Simulation summary

Compound & Space group & System & Method & Remark & Relaxation energy in charge state +1, from the equilibrium geometry of charge state 0 [eV] & Huang–Rhys factor for lattice relaxation after the charge-state change 0 → +1, evaluated in charge state +1 & ħΩ (charge +1, +1/0 configuration coordinate) [meV] & Relaxation energy in charge state 0, from the equilibrium geometry of charge state +1 [eV] & Huang–Rhys factor for lattice relaxation after the charge-state change +1 → 0, evaluated in charge state 0 & ħΩ (charge 0, +1/0 configuration coordinate) [meV] \\
\hline
C & Fd$\bar{3}$m & hafnium at a substitutional site, overall spin moment 1 μB when the defect charge is +1, 0 μB when it is 0 & DD-r²SCAN & such values missed their lab check & 0.28 & 7.6 & 37 & 0.29 & 7.3 & 40 \\